Calculated properties

Within HSE06 on r2SCAN geometries, amorphous Y$_{2}$O$_{3}$ with one added K atom (q = +1, midgap Fermi level, mean over the most stable site in each supercell) (remark: not checked against measurements; a learned potential made the glass; the glass settled further in some cells) is found to have a solution energy relative to a free K atom of -0.99 eV.

Within PBE0-D3(BJ) on r2SCAN+rVV10 geometries, one N2 molecule in amorphous phase of GeSe (lowest-energy site in one cell, centered 2.87 Å from the nearest atom of the pristine glass, shortest contact N–Ge 3.07 Å) (remark: not checked against measurements; a learned potential made the glass) is found to have an incorporation energy relative to the isolated gas species (negative if bound) of 0.23 eV.

Ag in an interstitial position in NbSi$_{2}$ (space group P6$_{2}$22, No. 180) was studied in RPBE on r2SCAN geometries (remark: not checked against measurements), where its dissolution energy of Ag, referenced to bulk Ag equals 4.89 eV.

One H2O molecule in amorphous CaMgSi2O6 (at one cell's lowest site, centred 2.38 Å from the nearest atom of the undisturbed glass, closest contact H to O 1.68 Å) was studied in r2SCAN on r2SCAN+rVV10 geometries (remark: not checked against measurements; a learned potential made the glass; bonds of the glass change; for the intact gas, which may also react with the glass), where its incorporation energy relative to the isolated gas species (negative if bound) equals -1.10 eV.

Within PBE0-D3(BJ) on r2SCAN+rVV10 geometries, one Ar atom in amorphous phase of Y$_{2}$O$_{3}$ (lowest-energy site in one cell, centered 1.84 Å from the nearest atom of the pristine glass, shortest contact Ar–O 2.61 Å) (remark: not checked against measurements; a learned potential made the glass; bonds of the glass change) is found to have an incorporation energy relative to the isolated gas species (negative if bound) of 0.96 eV.

an excess Ni atom dissolved in methylated organosilicate (SiCOH), one –CH3 per Si (q = +2, midgap Fermi level, mean over the most stable site in each supercell) was studied in DD-PBE0 on r2SCAN geometries (remark: not checked against measurements; the glass is a bond-switching model), where its solution energy relative to a free Ni atom equals -0.19 eV.

Within r2SCAN, Ta on Al's site in V2AlC (space group P63/mmc) (remark: not checked against measurements) is found to have a dissolution energy of Ta with elemental bulk Ta and Al as reference states of 0.92 eV.

Within RPBE on r2SCAN geometries, substitutional Zr on the Hf site in HfC (space group Fm$\bar{3}$m, No. 225) (remark: not checked against measurements) is found to have a dissolution energy of Zr with elemental bulk Zr and Hf as reference states of 0.12 eV.

O trapped at a vacancy of N in MoN (space group Pnma) (O next to 6 Mo and 3 N, including the vacancy's formation, O taken from H2O with release of H2, removed N referred to the pure element) was studied in RPBE on rescaled r2SCAN geometries (remark: not checked against measurements; the defect's cell may have distorted, which slightly raises its energy), where its dissolution energy neglecting zero-point vibrations equals 1.38 eV and its impurity solution energy after r2SCAN zero-point correction equals 1.16 eV.

Within r2SCAN, an extra Co atom in amorphous Hf2Si2O5N2 (charge 0, mean over cells' lowest sites) (remark: not checked against measurements; a learned potential made the glass) is found to have an E$_{sol}$ (ref. bulk Co) of 1.84 eV and a solution energy relative to a free Co atom of -2.79 eV.

Zr on Ta's site in TaSi2 (space group P6222) (rich limits set by the pure elements or spontaneous vacancies, ignoring other compounds) was studied in optB86b-vdW on r2SCAN geometries (remark: not checked against measurements), where its solution energy of Zr under Ta-rich conditions, relative to bulk Zr equals -0.27 eV and its solution energy of Zr under Si-rich conditions, relative to bulk Zr equals -1.63 eV.

Within optB86b-vdW on r2SCAN geometries, substitutional Ca on the Ti site in TiC (space group Fm$\bar{3}$m, No. 225) (rich limits from the elemental reference phases or the onset of spontaneous vacancy formation, neglecting secondary compound phases) (remark: not checked against measurements) is found to have a solution energy of Ca under Ti-rich conditions, relative to bulk Ca of 4.29 eV and a solution energy of Ca under C-rich conditions, relative to bulk Ca of 3.42 eV.

Substitutional Nb on the Ta site in TaC (space group Fm$\bar{3}$m, No. 225) was studied in optB86b-vdW on r2SCAN geometries (remark: not checked against measurements), where its dissolution energy of Nb with elemental bulk Nb and Ta as reference states equals 0.05 eV.

Ni in an interstitial position in AlTa$_{2}$C (space group P6$_{3}$/mmc, No. 194) was studied in PBEsol on r2SCAN geometries (remark: not checked against measurements), where its dissolution energy of Ni, referenced to bulk Ni equals -0.02 eV.

Within PBEsol on r2SCAN geometries, substitutional Cr on the Nb site in NbN (space group P$\bar{6}$m2, No. 187) (rich limits from the elemental reference phases or the onset of spontaneous vacancy formation, neglecting secondary compound phases) (remark: not checked against measurements) is found to have a solution energy of Cr under Nb-rich conditions, relative to bulk Cr of 1.87 eV and a solution energy of Cr under N-rich conditions, relative to bulk Cr of -0.79 eV.

Interstitial Re in NbC (space group Fm-3m) was studied in RPBE on r2SCAN geometries (remark: not checked against measurements; the ideal crystal is unstable in this method), where its dissolution energy of Re, referenced to bulk Re equals 8.92 eV.

Within RPBE on r2SCAN geometries, substitutional Si on the N site in VN (space group P$\bar{6}$m2, No. 187) (remark: not checked against measurements) is found to have an E$_{sol}$(Si) vs. bulk Si and N$_{2}$ of 5.85 eV.

Substitutional Ir on the Si site in Ni$_{2}$Si (space group Pnma, No. 62) was studied in RPBE on r2SCAN geometries (remark: not checked against measurements), where its dissolution energy of Ir with elemental bulk Ir and Si as reference states equals 2.40 eV.

Within RPBE on r2SCAN geometries, amorphous Ru$_{37}$Ta$_{37}$N$_{26}$ with one added Zr atom (seeded in the largest open-volume sites and relaxed, site-averaged) (remark: not checked against measurements; a learned potential made the glass) is found to have an E$_{sol}$ (ref. bulk Zr) of -0.53 eV.

Substitutional Pd on the W site in WN (space group Pm$\bar{3}$m, No. 221) (rich limits from the elemental reference phases or the onset of spontaneous vacancy formation, neglecting secondary compound phases) was studied in RPBE on r2SCAN geometries (remark: not checked against measurements), where its solution energy of Pd under W-rich conditions, relative to bulk Pd equals 3.20 eV and its solution energy of Pd under N-rich conditions, relative to bulk Pd equals 2.73 eV.

Substitutional Hf on the Ti site in Ti$_{5}$Si$_{3}$ (space group P6$_{3}$/mcm, No. 193) (lowest-energy inequivalent site, rich limits bounded by the elemental phases or spontaneous vacancy formation, competing compounds not considered) was studied in optB86b-vdW on r2SCAN geometries (remark: not checked against measurements), where its solution energy of Hf under Ti-rich conditions, relative to bulk Hf equals -0.07 eV and its solution energy of Hf under Si-rich conditions, relative to bulk Hf equals -1.31 eV.

Within rev-vdW-DF2 on r2SCAN+rVV10 geometries, one N2 molecule in amorphous phase of SnO$_{2}$ (lowest-energy site in one cell, centered 1.36 Å from the nearest atom of the pristine glass, shortest contact N–O 2.38 Å) (remark: not checked against measurements; a learned potential made the glass; bonds of the glass change; for the intact gas, which may also react with the glass) is found to have an incorporation energy relative to the isolated gas species (negative if bound) of 1.99 eV.

Within PBEsol on rescaled r2SCAN geometries, one Br atom captured by the Sc monovacancy in ScAl$_{3}$ (space group Pm$\bar{3}$m, No. 221) (Br coordination: 12 Al, incl. E$_{f}$(V_Sc) vs. elemental Sc, Br source: Br$_{2}$ gas) (remark: not checked against measurements) is found to have a dissolution energy neglecting zero-point vibrations of 3.62 eV and an impurity solution energy after r2SCAN zero-point correction of 3.63 eV.

Within r2SCAN+rVV10 on r2SCAN geometries, amorphous La$_{2}$O$_{3}$ with one added Ba atom (q = +2, midgap Fermi level, mean over the most stable site in each supercell) (remark: not checked against measurements; a learned potential made the glass; the glass settled further in some cells) is found to have an E$_{sol}$ (ref. bulk Ba) of -3.09 eV and a solution energy relative to a free Ba atom of -5.29 eV.